DFT results

| Formula | Space group | System | Method | Result |
|---|---|---|---|---|
| GdNi3 | R-3m, #166 | - | r2SCAN | ε′(633 nm) -6.1; ε_2 at 633 nm 26 |
| Br6GaRb2Ti | P2_1/c, #14 | - | r2SCAN+U+rVV10 | centre of gravity of the occupied Ti 3d states with respect to the top of the valence band -1.98 eV; number of 4p electrons per bromine atom in filled states 5.5; centre of gravity of the occupied Br 4p states with respect to the top of the valence band -2.32 eV |
| Mg2ZnCl6 | P-31m | - | r2SCAN+rVV10 shifted to the HSE06 gap | direct absorption edge (α = 1 μm⁻¹) 6.35 eV; calculated excess of the optical onset over the energy gap 0.09 eV; direct absorption edge (α = 10 μm⁻¹) 6.75 eV; absorption coefficient at 589 nm from direct transitions 0.00 per μm; photovoltaic efficiency limit of a 0.5 μm film from direct optical transitions 0.0 % |
| BrLa3N2 | P6_3/mmc, #194 | - | r2SCAN | energy width ΔE of the hyperbolic window 0.32 eV; ⟨ε_2^inter⟩ (800–2500 nm) 16 |
| AsBaPd | I4_1md, #109 | - | r2SCAN+rVV10 | reflectance (λ = 450 nm) 31 %; reflectance (λ = 550 nm) 40 %; reflectance (λ = 633 nm) 40 %; reflectance (λ = 650 nm) 39 % |
| Ag4Sr2Zn5 | Fmmm, #69 | - | r2SCAN | resistivity × MFP, worst axis 15.7 ×10⁻¹⁶ Ω m² |
| Cl5CuTlV | C2/c, #15 | - | r2SCAN+U+rVV10 | abs(m_spin) on V (SOC) 1.89 μB; net spin magnetisation including spin-orbit coupling 2.00 μB per formula unit |
| BaNi2Sn2 | C2/m, #12 | 119Sn nuclear gamma resonance (NGR) spectrum | r2SCAN | δ_IS (Sn, rel. to CaSnO3 or SnO2) 1.93 mm/s; Mössbauer quadrupole splitting of tin -1.47 mm/s; V_zz(Sn) 17.2 ×10²¹ V/m²; tin electric field gradient (EFG) asymmetry parameter 0.42 |